Simulation summary

tetragonal LaNRh2Si2 in I4/mmm, no. 139, (100) slab, 8.0 Å thick layer / r²SCAN+SOC / DOS near EF (about ±0.2 eV): 0.397 states/eV per atom